- magnesium cadmium oxide Mg3CdO4 [Pm-3m], under biaxial strain of +1% in the (001) plane: BLYP energy relative to the unstrained cell 1.489 meV/atom, mean in-plane stress, positive in tension 2.162 GPa
- Cd3Zn3S4Se2 [P3m1], under biaxial strain of -2% in the (0001) plane: PET-MAD-S 1.6 (machine-learned potential) energy relative to the unstrained cell 6.222 meV/atom, mean in-plane stress, positive in tension -2.172 GPa
- InGa2Al3As6 [Cm], -1% biaxial strain in the (001) plane: PBEsol energy relative to the unstrained cell 2.334 meV/atom, mean in-plane stress, positive in tension -1.549 GPa
- Cs2SnI6 [Fm-3m], +1.5% biaxial strain in the (001) plane: PBEsol+D3 energy relative to the unstrained cell 1.013 meV/atom, mean in-plane stress, positive in tension 0.261 GPa
- hexagonal zinc telluride [P63mc], (0001) plane strained biaxially by +1%, remaining dimensions unchanged: MACE-MPA-0+D3(BJ) (machine-learned potential) energy relative to the unstrained cell 2.162 meV/atom, mean in-plane stress, positive in tension 1.181 GPa
- ε-titanium(II) hydride, under biaxial strain of -0.5% in the (110) plane: PET-OMat-S (machine-learned potential) energy relative to the unstrained cell 0.076 meV/atom, mean in-plane stress, positive in tension -0.336 GPa
- In6PAs5 [P3m1], under biaxial strain of -1.2% in the (0001) plane: PBEsol energy relative to the unstrained cell 3.023 meV/atom, mean in-plane stress, positive in tension -1.478 GPa
- carbon [R-3m], (0001) plane strained biaxially by +1.6%, remaining dimensions unchanged: GFN1-xTB (tight binding) energy relative to the unstrained cell 19.55 meV/atom, mean in-plane stress, positive in tension 21.62 GPa
- monoclinic zirconium(IV) oxide [P21/c], [001] axis strained by +2%, remaining dimensions unchanged: MACE-MPA-0 (machine-learned potential) energy relative to the unstrained cell 4.302 meV/atom, uniaxial stress, positive in tension 5.557 GPa
- iron cobalt oxide Fe3Co2O5 [R-3m], ε_[0001] = -1.5%, uniaxial: PET-OMat-S (machine-learned potential) (remark: doubtful: it relaxed to a cell whose proportions differ from the given one's by over 8%) energy relative to the unstrained cell 1.022 meV/atom, uniaxial stress, positive in tension -2.161 GPa
- tungsten molybdenum sulfide W3MoS8 [P-6m2], (0001) plane strained biaxially by -4.5%, remaining dimensions unchanged: PET-MAD-S 1.6+D3(BJ) (machine-learned potential) energy relative to the unstrained cell 74.19 meV/atom, mean in-plane stress, positive in tension -15.58 GPa
- titanium molybdenum nitride TiMoN2 [P-6m2], ε_[1-100] = +2.4%, uniaxial: PET-OMat-S (machine-learned potential) energy relative to the unstrained cell 6.840 meV/atom, uniaxial stress, positive in tension 9.314 GPa
- SnSi2O6 [C2], [100] axis strained by +1%, remaining dimensions unchanged: MACE-MPA-0+D3(BJ) (machine-learned potential) energy relative to the unstrained cell 0.262 meV/atom, uniaxial stress, positive in tension 0.606 GPa
- iron cobalt telluride FeCoTe2 [Imm2], under biaxial strain of +2.4% in the (001) plane: PET-OMat-S (machine-learned potential) energy relative to the unstrained cell 7.510 meV/atom, mean in-plane stress, positive in tension 2.683 GPa
- titanium vanadium tungsten nitride TiV2WN4 [Pmm2], (001) plane strained biaxially by +1.6%, remaining dimensions unchanged: GFN1-xTB (tight binding) energy relative to the unstrained cell 8.106 meV/atom, mean in-plane stress, positive in tension 9.211 GPa
- intermetallic CoCu3 [Cmmm], under biaxial strain of -1.5% in the (001) plane: MEAM (force field) energy relative to the unstrained cell 4.459 meV/atom, mean in-plane stress, positive in tension -4.083 GPa